First-principles data

Compound	Space group	System	Method	Remark	Result
Au4GeSb3	Pm-3m, cubic	neutral Sb_{Ge} defect, supercell size: 32 atoms	v2-sregTM	-	density of states within about 0.4 eV of the Fermi energy 0.457 states/eV per atom
In3Al2P3Sb2	Cm, monoclinic	-	GGA-PBEsol	-	m_e* 0.07 m₀
Co5Pd	P4/mmm	-	GGA-PBEsol	-	softest optical mode frequency at q = 0 (negative if unstable) 105.8 cm-1
In4Ga4S3Se5	P3m1, trigonal	neutral V_{Ga} defect (next to 1 In and 3 S), supercell size: 48 atoms	HSE06+D3(BJ)	-	theoretical largest gap near E_F 0.406 eV; theoretical energy gap between occupied and unoccupied states 0.000 eV
Mg4Au3Ga	P4/mmm, tetragonal	neutral V_{Ga} defect, supercell size: 32 atoms, reference: pure elements	rMS-RPBEl	doubtful: it includes the strain energy of another functional's geometry	formation enthalpy 0.2 eV
GaAl2P2Sb	I-4m2, tetragonal	-	DFT-LDA	doubtful: it includes the strain energy of another functional's geometry	E_form -0.4 eV atom⁻¹
ordered Sn0.5Ge0.5O2 (1 1 0) surface	I4_1md, tetragonal	9.2 Å thin film	r²SCAN	-	valence band maximum below the vacuum level 8.4 eV
Au4CuGa2 (1 1 0) surface	Pbam, orthorhombic	10.9 Å thin film	HSEsol	doubtful: it includes the strain energy of another functional's geometry	surface energy per unit area 1.0 J/m^2